Rh at the Σ13 (431)[-111] symmetric tilt grain boundary in bcc Mo, substituting on the most open Mo site, one solute atom per 1.01 nm² / r²SCAN (remark: this method missed its lab check) / ΔE_seg (bulk Mo substitutional reference, negative = exothermic segregation) -0.38 eV